[HSE06 on r2SCAN geometries] antimony telluride, Te primary knock-on atom (PKA), tetradymite, 140-atom cell, T = 0 K, lattice relaxed with r2SCAN+rVV10, knock-on atom with 3 Sb neighbours, launched along [0.93 -1 0.07 0.06], 19° from pointing straight at a bonded neighbour, 1.0 Å miss distance from the Sb atom 2.8 Å ahead, one MD trajectory, recoil energy 18.8 eV (remark: not checked against measurements): stored energy of the relaxed damage = 3.05 eV